At the r²SCAN+rVV10 level, MgIrBi (F-43m) shows a B0 of 94 GPa.
At the r2SCAN meta-GGA level, KTaW2Si6N12 (P-62m) shows a B0 of 115 GPa.
At the r2SCAN meta-GGA level, YCu6Si2 (P4/mmm) shows a B0 of 136 GPa.
At the DFT (PBEsol) level, fluorite-type TmH2 shows a B0 of 96 GPa.
At the r2SCAN meta-GGA level, MgTiTaN3 (P-6m2) shows a B0 of 255 GPa.
At the r²SCAN+rVV10 level, MoB2S4 (R3m) shows a B0 of 58 GPa.
According to r²SCAN+D4, PtBi6Te2 (P-3m1) has a B0 of 32 GPa.
At the r2SCAN meta-GGA level, OI-TiO2 (Pbca) shows a B0 of 248 GPa. When TiO2 (tetragonal) is measured, the bulk modulus is 206 GPa (polycrystal, 293 K).
According to r2SCAN meta-GGA, Cs4Sc2S5 (P-1) has a B0 of 13 GPa.
At the r2SCAN meta-GGA level, L21 Ru2TiAl shows a B0 of 226 GPa.
According to r²SCAN+D4, ZrNb2 (P-3m1) has a B0 of 138 GPa.
At the r²SCAN+U level, CuMnCrO4 (P4122) shows a B0 of 179 GPa.
At the r2SCAN meta-GGA level, Mn5SiB2 (I4/mcm) shows a B0 of 164 GPa.
According to r2SCAN meta-GGA, Pa3SnN4 (P4/mmm) has a B0 of 127 GPa.
At the r2SCAN meta-GGA level, Ba3Ga2Ge4 (P31m) shows a B0 of 46 GPa.
At the r2SCAN meta-GGA level, Al2O3 (Pbcn) shows a B0 of 256 GPa. In experiments on Al2O3 (sapphire, R-3c), the bulk modulus is 252 GPa (298 K).
At the r2SCAN meta-GGA level, CaInSn (P63mc) shows a B0 of 41 GPa.
According to r²SCAN+rVV10, Sc3Se4 (C2/m) has a B0 of 61 GPa.
At the r2SCAN meta-GGA level, BaInO3 (Pm-3m) shows a B0 of 118 GPa.
According to DFT (PBEsol), ScHf3C4 (Pm-3m) has a B0 of 228 GPa.
According to r2SCAN meta-GGA, Ba15SrBi8Al8O48 (F-43m) has a B0 of 147 GPa.
According to r²SCAN+U, LaCu7O12 (Im-3) has a B0 of 198 GPa.
According to r2SCAN meta-GGA, CaGdTiTaO7 (Imma) has a B0 of 179 GPa.
According to r²SCAN+rVV10, Mg2PtAu (Fm-3m) has a B0 of 117 GPa.
According to r2SCAN meta-GGA, Al2SiSeS4 (Imm2) has a B0 of 37 GPa.
At the r2SCAN meta-GGA level, rock-salt InAs shows a B0 of 72 GPa. When it is measured, the bulk modulus is 40.6 GPa (rock-salt, high-pressure phase, extrapolated to zero pressure, EDXD).
According to r2SCAN meta-GGA, GaAl3S6 (P1) has a B0 of 37 GPa.
According to r²SCAN+D4, GeP3 (R-3m) has a B0 of 57 GPa.
According to r²SCAN+rVV10, MgSn2F6 (Pmn21) has a B0 of 31 GPa.
At the r2SCAN meta-GGA level, Dy4MgAl3B16 (Pmm2) shows a B0 of 180 GPa.
At the DFT (PBEsol) level, ScGeSe (P4/nmm) shows a B0 of 85 GPa.
According to r2SCAN meta-GGA, Zn3BeS4 (Pmn21) has a B0 of 82 GPa.